Calculated properties

formula	symmetry	system	experiment	theory	remark	calculated band gap [eV]
cubic barium rhodium silicide BaRhSi	P213	-2% (110) biaxial strain	-	rMS-RPBEl	-	0.00
orthorhombic uranium ruthenium boride URuB4	Cmmm	+3% strain along [001], no Poisson relaxation	-	HSEsol	-	0.00
trigonal GaAl3N3Sb	P3m1	-	-	DFT-HSE06	-	0.00
trigonal In5SbTe9	P31m	-	-	HSE03	-	0.00
trigonal intermetallic RhCo5Ni4	P3m1	-1.5% (0001) biaxial strain	-	MS-PBEl	-	0.00
Tm2PdPtBi2	P-4m2	-	-	DFT-HSE06	-	0.00
tetragonal K2CP2	I4/mmm	-	-	DFT-HSE06	doubtful: it relaxed to a cell whose proportions differ from the given one's by over 8%	2.22
GeSc2Se4	-	isolated sheet	-	DFT-HSE06	-	0.54
triclinic KRbSe2O8F2	P1	-3% (010) biaxial strain	-	DFT-PBEsol	-	3.01
In2Ga2SbTe3	Imm2	-	-	DFT-HSE06	-	0.00
hexagonal intermetallic PtCd15	P-6m2	-	-	DFT-r2SCAN	-	0.00
tetragonal intermetallic Hf4NiGa	P4/mcc	-	-	HISS+SOC	-	0.00
trigonal titanium tin platinum selenide TiSnPt3Se10	P3m1	-	-	DFT-HSE06	-	0.00
wurtzite magnesium telluride	-	-4.5% [11-20] uniaxial strain	unstrained MgTe (β, wurtzite, P63mc): band gap 3.49 eV (direct)	DFT-r2SCAN	-	2.97
orthorhombic Rb2TlPO4	Imm2	at the lattice parameters of K2TlPO4	-	GW (G₀W₀@r²SCAN)	-	5.88
Mo3RhPt2	P3m1	-	-	rMS-RPBEl	-	0.00